DFT results

## α-PbO2-type tin dioxide
MACE-MPA-0+D3(BJ) (machine-learned potential) results
formation energy: -1.93 eV/atom
lab value: SnO2 (rutile, P42/mnm): formation enthalpy -138.8 kcal/mol, or -2.006 eV/atom

## shcherbinaite (vanadium pentoxide)
PBE+D3(BJ) results
formation energy: -2.25 eV/atom
lab value: formation enthalpy -1600 kJ/mol, or -2.3 eV/atom (298 K)

## rock-salt RbH (Fm-3m)
PBE results
remark: doubtful: it includes the strain energy of another functional's geometry
formation energy: -0.16 eV/atom
lab value: formation enthalpy -12.98 kcal/mol (298 K, dissociation pressure)

## CaAl2Si2 (P-3m1, No. 164)
LDA results
remark: doubtful: it includes the strain energy of another functional's geometry
formation energy: -0.32 eV/atom

## CdMgZn2Se4 (P-42m, No. 111)
r2SCAN+D3(BJ) results
remark: doubtful: it includes the strain energy of another functional's geometry
formation energy: -0.94 eV/atom

## InAl3O6 (R3, No. 146)
PBEsol+D3(BJ) results
remark: doubtful: it includes the strain energy of another functional's geometry
formation energy: -2.77 eV/atom

## SnSi3O8 (C2/m, No. 12)
PBE results
formation energy: -2.28 eV/atom

## P-copper tungsten sulfide
vdW-DF-cx results
remark: doubtful: it includes the strain energy of another functional's geometry
formation energy: -0.50 eV/atom

## ScBiSb2Te6 (Cm)
r2SCAN+rVV10 results
remark: doubtful: it includes the strain energy of another functional's geometry
formation energy: -0.47 eV/atom

## Mg3Zn4O7 (Cm, No. 8)
PBEsol results
formation energy: -2.00 eV/atom

## Y2PtZn (P4/mmm, No. 123)
PBE results
formation energy: -0.80 eV/atom

## CdSnS2 (R3m, No. 160), two-dimensional (2D) nanosheet, layer count 1
revTPSS results
remark: doubtful: it includes the strain energy of another functional's geometry
formation energy: -0.30 eV/atom